First-principles data

compound	space group	theory	energy separation between the two highest valence bands [eV]
Cs<sub>3</sub>ScV<sub>2</sub>O<sub>8</sub>	P-3m1, #164	DFT-r2SCAN	0.00
KNaMgO<sub>2</sub>	C2/c, #15	DFT-r2SCAN	0.02